Task: estimate the r2SCAN meta-GGA result for Mg at the fcc Cu Σ7 (321)[-111] symmetric tilt GB (substituting for Cu 0.5 Å from the boundary plane, one solute atom per 0.96 nm²) (remark: this method missed its lab check).
Answer: E_seg vs. substitutional solute in bulk Cu (E_seg < 0: segregation favored) -0.31 eV